With one-shot HSE06 on r²SCAN+rVV10 orbitals and geometries, we obtain for an isolated slab with 5 metal-atom layers built from bulk antipolar Pbca ZrO2 in the (211) orientation (orientation given for a 10.1 × 5.3 × 5.1 Å bulk cell, each surface carrying 3 adsorbed HF per 91 Å²) (remark: not checked against measurements; sensitive to the arrangement of H; the k-mesh can miss a band edge) an average bulk-based EA of the two surfaces of 2.37 eV.